Mn2SnO4 spinel: theory against experiment

Net moment: calculated: r²SCAN+U 0 μB/atom | experiment: 0.05 μB (saturation moment per atom, spinel, 0 K); 0.0529 μB (saturation moment per atom, inverse spinel, low temperature, canted spins)